DFT results

C$_{22}$H$_{22}$N$_6$O$_4$ [#2] / r²SCAN+rVV10 / mean Bader atomic volume of carbon 9.1 Å^3 / mean Bader atomic volume of hydrogen 5.7 Å^3 / mean Bader atomic volume of oxygen 17.1 Å^3 / mean Bader atomic volume of nitrogen 13.2 Å^3
Ni1 O24 P6 V5 [#1] / r²SCAN+U / mean Bader atomic volume of nickel 8.7 Å^3 / mean Bader atomic volume of vanadium 8.3 Å^3 / mean Bader atomic volume of phosphorus 2.8 Å^3 / mean Bader atomic volume of oxygen 14.8 Å^3